r2SCAN meta-GGA gives CsCuGeSe3 (P4cc) (temperature: 100) a four-phonon scattering fraction for heat-carrying modes at 100 K from the Boltzmann transport equation with r2SCAN of 7.7 % and a mean free path above which phonons carry half of the heat at 100 K (Boltzmann transport, r²SCAN) of 11.9 nm.